DFT results

With GGA-PBE, we obtain for TiW2CN2 (P-6m2) (remark: doubtful: it includes the strain energy of another functional's geometry) a ΔH_f of -0.90 eV/atom.